Simulation summary

Al_Zr point defect close to the interface of amorphous ZrO2 on amorphous Al2O3, interface 1, depth 0.7 Å into a-ZrO2, 7 oxygen neighbors by TASK (remark: one site in one model; a metastable level in HSE06; includes a wider rearrangement of the stack; involves a charge at which the stack's own anions bond to each other; not converged with the cell's size; the same calculation in HSE06 missed its lab check) -> defect level (+1/0) above EV of a-ZrO2 0.41 eV
O vacancy in the vicinity of the a-SiO2/a-ZrO2 interface, interface 2, depth 0.6 Å into a-ZrO2, CN(Si) = 1, CN(Zr) = 2 by DFT-HSE06 (remark: one site in one model; the glass itself may hold the carrier; the defect moves or rebonds away from this site; includes a wider rearrangement of the stack; a lower structure may be missing; this method missed its lab check) -> defect level (+2/0) above EV of a-ZrO2 4.37 eV, Ec − E(+2/0), amorphous ZrO2 0.70 eV, defect level (+2/0) above EV of a-SiO2 4.84 eV, Ec − E(+2/0), amorphous SiO2 2.64 eV